Task: estimate the r2SCAN result for a nearest-neighbor P$_{\mathrm{N}}$–B$_{\mathrm{Ga}}$ pair in GaN (charge 0, Cs symmetry, local vibrational mode: the 4th highest of 7, mostly of atoms other than the defect's B, in a phonon gap) (remark: its lab check passed, but had no case like this).
Answer: Δω$_{harm}$ (¹¹B→¹⁰B at defect B) 2.7 cm⁻¹

Task: estimate the r2SCAN result for the N$_{\mathrm{O}}$ defect in tetragonal GeO$_{2}$ (charge -1, C2v symmetry, local vibrational mode: the only one) (remark: its lab check passed, but had no case like this).
Answer: isotopic shift in harmonic frequency on replacing the defect's ¹⁴N with ¹⁵N -28.0 cm⁻¹ and harmonic wavenumber shift Δν for ¹⁸O-for-¹⁶O substitution at a neighboring oxygen atom -3.9 cm⁻¹

Q: What does r2SCAN give for a nearest-neighbor Mg$_{\mathrm{Hf}}$–C$_{\mathrm{O}}$ pair in ferroelectric orthorhombic HfO$_{2}$ (charge +1, at a 3-fold site of O, C1 symmetry, local vibrational mode: the 2nd highest of 2, an asymmetric O-C-O stretch) (remark: its lab check passed, but had no case like this)?
A: The ¹²C→¹³C isotope shift of the harmonic frequency for the defect's C atom is -20.6 cm⁻¹ and the harmonic wavenumber shift Δν for ¹⁸O-for-¹⁶O substitution at one oxygen atom 1.42 Å from the defect's carbon is -10.6 cm⁻¹.

Task: estimate the r2SCAN result for Li on Mg's site next to N on O's site in MgO (Fm-3m) (charge +3, Cs symmetry, local vibrational mode: the 2nd highest of 3, an asymmetric O-N-O stretch) (remark: its lab check passed, but had no case like this).
Answer: isotopic shift in harmonic frequency on replacing the defect's ¹⁴N with ¹⁵N -15.3 cm⁻¹ and change in harmonic vibrational wavenumber on substituting ⁶Li for ⁷Li in the defect 1.7 cm⁻¹

Task: estimate the r2SCAN result for a nearest-neighbor H$_{\mathrm{i}}$–Ta$_{\mathrm{Zr}}$ pair in m-ZrO$_{2}$ (charge -1, C1 symmetry, local vibrational mode: the 2nd highest of 3).
Answer: change in harmonic wavenumber upon deuteration at the defect's H site -345.8 cm⁻¹ and harmonic isotopic frequency ratio ω_H/ω$_{D}$ (D substituted for the H atom of the defect) 1.376

Q: What does r2SCAN give for a nearest-neighbor H$_{\mathrm{i}}$–Cl$_{\mathrm{S}}$ pair in 2H-WS$_{2}$ (P6$_{3}$/mmc, hexagonal) (2H polytype, at the measured lattice, charge 0, Cs symmetry, local vibrational mode: the 4th highest of 6, mostly of atoms other than the defect's H, in a phonon gap) (remark: its lab check passed, but had no case like this)?
A: The harmonic LVM isotope shift, ³⁷Cl substituted for ³⁵Cl at one Cl 1.85 Å from the defect's H is -5.8 cm⁻¹.

Q: What does r2SCAN give for Ga on As's site next to O on As's site in zinc-blende GaAs (F-43m) (charge -1, Cs symmetry, local vibrational mode: the 2nd highest of 2 found about its light atoms)?
A: The ν$_{harm}$(¹⁸O) − ν$_{harm}$(¹⁶O) for isotopic substitution of the defect O is -20.0 cm⁻¹.

Q: What does r2SCAN give for the Si$_{\mathrm{In}}$ defect in InP (charge +1, Td symmetry, local vibrational mode: the 2nd highest of 2 found about its light atoms, 3-fold degenerate, in a phonon gap) (remark: its lab check passed, but had no case like this; further local modes may be missing)?
A: The harmonic vibrational frequency shift on substituting ³⁰Si for the defect's ²⁸Si is -2.0 cm⁻¹.

Q: What does r2SCAN give for P on Ge's site next to interstitial O in diamond-cubic Ge (Fd-3m) (at the measured lattice, charge +1, Cs symmetry, local vibrational mode: the 2nd highest of 4)?
A: The ν$_{harm}$(¹⁸O) − ν$_{harm}$(¹⁶O) for isotopic substitution of the defect O is -8.4 cm⁻¹.

Task: estimate the r2SCAN result for a nearest-neighbor H$_{\mathrm{i}}$–H$_{\mathrm{i}}$ pair in 3C-SiC (F$\bar{4}$3m, cubic) (3C polytype, charge 0, Cs symmetry, local vibrational mode: the 5th highest of 5, in a phonon gap) (remark: its lab check passed, but had no case like this).
Answer: isotope shift of the harmonic frequency on replacing both H atoms of the defect with D -26.1 cm⁻¹, harmonic H/D frequency ratio with both H atoms of the defect replaced by D 1.039 and ¹²C→¹³C isotope shift of the harmonic frequency for one C atom 1.08 Å from the defect's H -12.3 cm⁻¹

Task: estimate the r2SCAN result for Ca on Y's site next to Si on Y's site in cubic Y2O3 (Ia-3) (charge +1, C1 symmetry, local vibrational mode: the 2nd highest of 4, mainly a stretch of O-Si) (remark: its lab check passed, but had no case like this).
Answer: harmonic vibrational frequency shift on substituting ³⁰Si for the defect's ²⁸Si -9.6 cm⁻¹ and harmonic wavenumber shift Δν for ¹⁸O-for-¹⁶O substitution at one oxygen atom 1.68 Å from the defect's silicon -17.4 cm⁻¹

Q: What does r2SCAN give for C on La's site in hexagonal La2O3 (P-3m1) (charge +1, at a 4-fold site of O, 4-fold site of O and a 4-fold site of O, C1 symmetry, local vibrational mode: the 6th highest of 6, mostly of atoms other than the defect's C) (remark: its lab check passed, but had no case like this; the structure may be metastable in r2SCAN)?
A: The ¹²C→¹³C isotope shift of the harmonic frequency for the defect's C atom is -1.9 cm⁻¹.

Q: What does r2SCAN give for a nearest-neighbor S$_{\mathrm{O}}$–Ag$_{\mathrm{Zn}}$ pair in ZnO (charge 0, nearly C3v symmetry, local vibrational mode: the 3rd highest of 3, in a phonon gap) (remark: its lab check passed, but had no case like this)?
A: The harmonic frequency shift Δω for ³⁴S relative to ³²S at the defect's sulfur site is -7.5 cm⁻¹.